Simulation summary

DFT (PBEsol) gives Cr$_3$GeN (P$\bar{4}$2$_1$m) a mass density of 7.45 g/cm³, a signed distance to the hull of all other phases (positive above) of 22 meV/atom and a N(E$_F$) of 0.78 per eV per atom. r2SCAN+rVV10 gives the (110) surface plane of BiCoTi (F$\bar{4}$3m) (NSP calculation) a valence band maximum below the vacuum level of 4.37 eV.